MgNiSi<sub>3</sub> (I4mm), neutral silicon on the magnesium site, 25-atom cell by LDA => density of states within about 0.4 eV of the Fermi level 0.308 states/eV per atom